First-principles data

r²SCAN predicts that CuPt<sub>2</sub>Mn [P4/mmm] has a shear modulus G of 81 GPa and an elastic modulus (E) of 214 GPa.
r2SCAN+U predicts that Mo<sub>7</sub>Mg<sub>3</sub>O<sub>24</sub> [R3] has a magnetic moment of 0.00 μ_B/atom.
r²SCAN predicts that Nb<sub>6</sub>Sr<sub>3</sub>Cl<sub>2</sub>F<sub>18</sub> [P-3m1] has a K<sub>0</sub> of 37 GPa.
r²SCAN gives PdSeBr [P4<sub>2</sub>/mmc] a K<sub>0</sub> of 35 GPa.
r²SCAN predicts that Ga<sub>2</sub>ZnDy<sub>2</sub>O<sub>7</sub> [Pnnm] has a K<sub>0</sub> of 169 GPa.
r²SCAN predicts that the (110) CdCN<sub>2</sub> surface [I-42d] has an ionization energy of 5.90 eV.
r2SCAN+U gives Ti19V4O48 [C2/m] a calculated density of 4.18 g/cc and an energy above the lowest-energy combination of other phases of 34 meV per atom.
r2SCAN+rVV10 predicts that CdPtO2(OH)2 [C2/c] has a shear modulus G of 29 GPa and an elastic modulus (E) of 79 GPa.
r2SCAN+U predicts that Sn<sub>11</sub>Ni<sub>10</sub>K<sub>18</sub>O<sub>40</sub> [P1] has an atomic volume of 13.4 Å^3/atom.
r²SCAN gives Dy<sub>5</sub>CrB<sub>6</sub>O<sub>18</sub> [P-3] an enthalpy of formation of -3.22 eV/atom.
r2SCAN+rVV10 predicts that the (010) surface of Cs2LiAlAs2 [Ibam] has an E<sub>vac</sub> − E<sub>VBM</sub> (semilocal DFT) of 1.47 eV and a depth of the conduction band minimum below the vacuum level in semilocal DFT of -0.24 eV.
r²SCAN gives SnMoSb [P4/mbm] an atomic volume of 20.8 Å^3/atom.